HSE06 gives a N interstitial defect next to a Si dopant on a Hf site in monoclinic HfO2 (charge 0, spin 1/2, about C1 symmetry, nucleus: Hf with 7 O at 2.03 to 2.36 Å and 1 N at 2.77 Å, 2.77 Å from the atom with the most spin) (remark: this charge is never the stable one; the isotropic part lacks core polarization) a ¹⁷⁷Hf isotropic hyperfine parameter a_iso of 22.2 MHz and a dipolar ¹⁷⁷Hf hyperfine coupling constant T (A∥ = a_iso + 2T) of 2.62 MHz.